Calculations on the reaction Rh(acac)(CO)2* + O* → Rh(acac)(CO)* + CO2* on Rh(111) precovered with 7.6 O per nm² (1.57 nm² cell, acac: acetylacetonate) with rev-vdW-DF2 (remark: this method missed its lab check on clean surfaces' barriers; the layer rearranges into a higher form than its reference, and a lower one may exist; the search may have missed a lower arrangement of the layer; the barrier may be too low, as DFT didn't follow the whole path; DFT didn't follow the whole path) yield an activation barrier from the separately adsorbed reactants of 0.93 eV. With r²SCAN+rVV10, we obtain for a slab model of the orthorhombic Pca21 Hf0.5Zr0.5O2 (001) surface (free-standing, 8 cation layers) (polar c axis, layer-by-layer Hf/Zr ordering, OH⁻ and H⁺ adsorbed on the positive and negative faces respectively, each at 1 per 26 Å²) (remark: not checked against measurements; sensitive to the arrangement of H) a vacuum level at the polarization's positive face minus that at its negative face of 0.26 eV.